{"formula": "an extra Co atom in amorphous Zn2SiO4", "case": "charge +1, Fermi level at mid-gap, mean over cells' lowest sites", "xc": "PBEsol on r2SCAN geometries", "remark": "not checked against measurements; a learned potential made the glass; charge or spin leaves the guest in some cells", "solution energy referenced to bulk Co [eV]": 1.11, "solution energy relative to a free Co atom [eV]": -4.71}
{"formula": "TiTaN2", "sg": "#141", "case": "Cr_i, alloy with an ordered atomic arrangement", "xc": "r²SCAN", "remark": "not checked against measurements", "solution energy of Cr relative to bulk Cr [eV]": 6.14}
{"formula": "Ti5Si3", "sg": "#193", "case": "Nb_Ti, most favorable crystallographically distinct site, rich conditions limited only by the pure elements or spontaneous vacancies, no other intermetallics or compounds included", "xc": "PBEsol on r2SCAN geometries", "remark": "not checked against measurements", "dissolution energy of Nb from bulk Nb (Ti-rich) [eV]": 0.24, "dissolution energy of Nb from bulk Nb (Si-rich) [eV]": -1.10}
{"formula": "Ag interstitial in a-Ga2O3", "case": "in charge state +1, E_F = (E_VBM + E_CBM)/2, averaged over the most favourable site per cell", "xc": "PBEsol on r2SCAN geometries", "remark": "not checked against measurements; a learned potential made the glass", "solution energy referenced to bulk Ag [eV]": 0.20, "solution energy relative to a free Ag atom [eV]": -2.89}
{"formula": "extra iridium atom in organosilicate glass (SiCOH) with one methyl group per three Si", "case": "charge state 0, averaged over the lowest-energy site in each cell", "xc": "r²SCAN", "remark": "not checked against measurements; the glass is a bond-switching model", "solution energy referenced to bulk Ir [eV]": 3.90, "solution energy relative to a free Ir atom [eV]": -3.21}
{"formula": "CoAl", "sg": "#221", "case": "phosphorus trapped by the aluminum vacancy, 8 Co and 6 Al around P, counting Al vacancy formation relative to pure Al, P supplied by PH3 with loss of H2", "xc": "PBEsol on rescaled r2SCAN geometries", "remark": "not checked against measurements; run without spin, though r2SCAN would give the crystal moments", "E_sol (no ZPE) [eV]": 0.44, "heat of solution with the ZPE correction calculated in r2SCAN [eV]": 0.26}
{"formula": "one additional Ag atom in an amorphous borosilicate network with four B atoms per 15 Si atoms", "case": "in charge state +1, E_F = (E_VBM + E_CBM)/2, averaged over the most favourable site per cell", "xc": "HSE06 on r2SCAN geometries", "remark": "not checked against measurements; the glass is a bond-switching model", "solution energy relative to a free Ag atom [eV]": -0.91}
{"formula": "an extra Ge atom in amorphous Ru80P20", "case": "relaxed from the largest voids, mean over sites", "xc": "RPBE on r2SCAN geometries", "remark": "not checked against measurements; a learned potential made the glass", "solution energy referenced to bulk Ge [eV]": 0.21}
{"formula": "extra rhodium atom in organosilicate glass (SiCOH) with one methyl group per three Si", "case": "in charge state +1, E_F = (E_VBM + E_CBM)/2, averaged over the most favourable site per cell", "xc": "HSE06 on r2SCAN geometries", "remark": "not checked against measurements; the glass is a bond-switching model", "solution energy relative to a free Rh atom [eV]": -1.39}
{"formula": "Ir interstitial in a-Al2SiO5", "case": "in charge state +1, E_F = (E_VBM + E_CBM)/2, averaged over the most favourable site per cell", "xc": "PBEsol on r2SCAN geometries", "remark": "not checked against measurements; a learned potential made the glass", "solution energy referenced to bulk Ir [eV]": 4.06, "solution energy relative to a free Ir atom [eV]": -4.32}
{"formula": "ScAl", "sg": "Pm-3m", "case": "Mg on Al's site, rich limits set by the pure elements or spontaneous vacancies, ignoring other compounds", "xc": "optB86b-vdW on r2SCAN geometries", "remark": "not checked against measurements", "dissolution energy of Mg from bulk Mg (Sc-rich) [eV]": -0.37, "dissolution energy of Mg from bulk Mg (Al-rich) [eV]": 0.58}
{"formula": "Mo interstitial in a-Ta3N5", "case": "in charge state +5, E_F = (E_VBM + E_CBM)/2, averaged over the most favourable site per cell", "xc": "PBEsol on r2SCAN geometries", "remark": "not checked against measurements; a learned potential made the glass", "solution energy referenced to bulk Mo [eV]": -2.62, "solution energy relative to a free Mo atom [eV]": -9.73}
{"formula": "HfC", "sg": "#225", "case": "Ta_Hf", "xc": "r²SCAN", "remark": "not checked against measurements", "Ta impurity formation energy, referenced to bulk Ta and bulk Hf [eV]": 0.35}
{"formula": "Ni interstitial in a-Zr2Al2O7", "case": "in charge state +2, E_F = (E_VBM + E_CBM)/2, averaged over the most favourable site per cell", "xc": "r²SCAN", "remark": "not checked against measurements; a learned potential made the glass", "solution energy referenced to bulk Ni [eV]": 0.79, "solution energy relative to a free Ni atom [eV]": -3.80}
{"formula": "Ti2CN", "sg": "#141", "case": "In_i, alloy with an ordered atomic arrangement", "xc": "r²SCAN", "remark": "not checked against measurements; it pushes an atom of N off its site", "solution energy of In relative to bulk In [eV]": 12.84}
{"formula": "Mg interstitial in a-Ta3N5", "case": "in charge state +2, E_F = (E_VBM + E_CBM)/2, averaged over the most favourable site per cell", "xc": "PBEsol on r2SCAN geometries", "remark": "not checked against measurements; a learned potential made the glass; the glass settled further in some cells", "solution energy referenced to bulk Mg [eV]": -3.40, "solution energy relative to a free Mg atom [eV]": -5.11}